First-principles data

Ba2H2BrF in P3m1 | perturbation theory for the dielectric response (r²SCAN) | high-frequency relative permittivity used in polaron modelling: 3.53